First-principles data

Crystal, Symmetry, Case, Theory, Remark, Substitution energy [eV]
B1 CrN, -, "Ir replacing Cr, on 1 of 16 sublattice sites", HSE06, not the ground state, 3.04
Ti4SnSiN2, P-6m2, "Cl substituting for N, 1 in 8", HSE06, -, 4.46
Ni3Si, Pm-3m, "Bi substituting for Ni, 1 in 24", PET-OMat-S (machine-learned potential), -, 3.91
Fe13Ge3, "Pm-3m, No. 221", "Al replacing Fe (site 2 of 4), on 1 of 26 sublattice sites", MACE-MPA-0 (machine-learned potential), -, -0.90
4H-ZnS, -, "Hf replacing Zn (site 2 of 2), on 1 of 16 sublattice sites", TM, doubtful: it includes the strain energy of another functional's geometry, 1.85
NbW2MoS8, "Imm2, No. 44", "Sb replacing W, on 1 of 4 sublattice sites", r²SCAN+D3(BJ), -, 5.13
A15 Nb3Al, -, "Zn replacing Nb, on 1 of 24 sublattice sites", r²SCAN+SOC, doubtful: it includes the strain energy of another functional's geometry, -0.04
rhombohedral BiFeO3, -, "Hf replacing Bi, on 1 of 6 sublattice sites", PBEsol, -, -5.15
Sr2CaPt7Al2, "C2/m, No. 12", "Zn replacing Al, on 1 of 6 sublattice sites", HSE06, -, 1.19
Nb3Te4, "P6_3/m, No. 176", "I replacing Te (6-fold site), on 1 of 16 sublattice sites", PBEsol, -, 0.57
Rh7Ni2, "P-31m, No. 162", "Pt replacing Ni, on 1 of 6 sublattice sites", TM, doubtful: it includes the strain energy of another functional's geometry, -0.34
η-carbide Nb3Cr3C, -, "Ti replacing Nb, on 1 of 12 sublattice sites", HSE06, -, -0.15